- Ge substituting for Hf near the a-HfO2/a-SiO2 interface, 0.1 Å into the amorphous HfO2 from interface 2, at a site bonded to 7 O, Fermi level at the VBM of amorphous HfO2, against Ge and hcp Hf: DFT (r2SCAN) (remark: one site in one model; not checked against measurements) ΔH_f (q = 0) 6.61 eV, ΔH_f (q = -1) 9.31 eV
- OCHCC(O)O adsorbed on the Ir (100) facet: r2SCAN+rVV10//rev-vdW-DF2 (remark: the same calculation in rev-vdW-DF2 missed its lab check) E_f [H2O(g)/CH4(g)/H2(g) reference] 3.90 eV
- V_O defect in the vicinity of the interface between a-Al2O3 and the (001) surface of SnO, 7.6 Å into the SnO from interface 2, at a site bonded to 4 Sn, Fermi level at the VBM of SnO, against O2 molecules: HSE06+D3(BJ) (remark: one site in one model; not checked against measurements) ΔH_f (q = +1) 4.16 eV, ΔH_f (q = 0) 4.09 eV
- interstitial hydrogen near the interface between amorphous Al2O3 and monolayer MoS2, 0.4 Å into the monolayer MoS2 from interface 1, bonded to 1 O at charge +1, bonded to 1 S at charge -1, Fermi level at the VBM of monolayer MoS2, against H2 molecules: r2SCAN+rVV10 (remark: one site in one model; includes a wider rearrangement of the stack; not checked against measurements) ΔH_f (q = 0) 1.46 eV